Within ωB97M-V//ωB97X-D3(BJ), Br atom elimination from CrOBr upon gas-phase electron capture to leave the CrO⁻ anion (remark: not checked against measurements; a ground state's spin is unsure) is found to have a minimum energy thermochemically required for the reaction at 0 K of 2.48 eV. Within ωB97M-V//ωB97X-D3(BJ), the gas-phase dissociative ionization e⁻ + RhCp(C2Me2)(CO) → RhCp(CO) + MeC≡CMe⁺ + 2 e⁻ (C2Me2: 2-butyne) (remark: not checked against measurements; a ground state's spin is unsure) is found to have a minimum energy thermochemically required for the reaction at 0 K of 10.97 eV. Within ωB97M-V//ωB97X-D3(BJ), H⁻ formation from gaseous SiH2FBr by electron-induced ion-pair dissociation, leaving SiHFBr⁺ (remark: not checked against measurements) is found to have a minimum energy thermochemically required for the reaction at 0 K of 11.01 eV. Within ωB97M-V//ωB97X-D3(BJ), the gas-phase dissociative ionization e⁻ + SeMe(SMe) → Se(SMe) + CH3⁺ + 2 e⁻ (remark: not checked against measurements) is found to have a minimum energy thermochemically required for the reaction at 0 K of 12.04 eV. Cl-atom loss on electron ionization of gaseous TiF2Cl2 (products: TiF2Cl⁺ + Cl + 2 e⁻) was studied in r²SCAN-D4//ωB97X-D3(BJ) (remark: not checked against measurements), where its minimum energy thermochemically required for the reaction at 0 K equals 13.21 eV. Within B2GP-PLYP-D3(BJ)//ωB97X-D3(BJ), the gas-phase dissociative electron attachment e⁻ + ZrBr4 → ZrBr3 + Br⁻ (remark: not checked against measurements) is found to have a minimum energy thermochemically required for the reaction at 0 K of 1.09 eV. Within B2GP-PLYP-D3(BJ)//ωB97X-D3(BJ), the dissociative (e,2e) reaction of gas-phase FSO3H leading to neutral HOSFO and the O⁺ ion (parent molecule: fluorosulfonic acid) (remark: not checked against measurements) is found to have a minimum energy thermochemically required for the reaction at 0 K of 17.87 eV. the gas-phase dissociative ionization e⁻ + MoCpCl(CO)3 → MoCp(CO)3⁺ + Cl + 2 e⁻ was studied in PBE0-D3(BJ)//ωB97X-D3(BJ) (remark: not checked against measurements), where its minimum energy thermochemically required for the reaction at 0 K equals 10.44 eV. the gas-phase dissociative ionization e⁻ + B(NH2)2 → B(NH2) + NH2⁺ + 2 e⁻ was studied in CCSD(T)//ωB97X-D3(BJ) (remark: not checked against measurements), where its minimum energy thermochemically required for the reaction at 0 K equals 14.91 eV. Within PBE0-D3(BJ)//ωB97X-D3(BJ), the gas-phase dissociative electron attachment e⁻ + GaMe2(NCO) → GaMe2⁻ + NCO (remark: not checked against measurements) is found to have a minimum energy thermochemically required for the reaction at 0 K of 3.74 eV. electron-impact dissociative attachment of ZnBrI gas forming ZnI and Br⁻ was studied in B2GP-PLYP-D3(BJ)//ωB97X-D3(BJ) (remark: not checked against measurements), where its minimum energy thermochemically required for the reaction at 0 K equals 0.50 eV. the gas-phase dissociative ionization e⁻ + PtMe → Pt + CH3⁺ + 2 e⁻ was studied in ωB97M-V//ωB97X-D3(BJ) (remark: not checked against measurements; a ground state's spin is unsure), where its minimum energy thermochemically required for the reaction at 0 K equals 12.68 eV.